1. GdAl2 (space group Fd-3m), element: Al, temperature: 1000, vacancies: 2: PET-OMat, by classical dynamics log10 of Al's tracer diffusion coefficient (or its upper limit) at 1000 K with 2% of its sites empty, in dynamics under a universal potential -8.09 cm²/s, activation energy of Al's diffusion with 2% of its sites empty, in dynamics under a universal potential 0.78 eV